## TiNi2Pt (P4/mmm), +3% biaxial strain in the (001) plane
DFT-PBEsol results
remark: doubtful: the average over energy may be far from the value at the Fermi level itself, and can even change the other way
density of states within about 0.2 eV of the Fermi energy: 0.597 states/eV per atom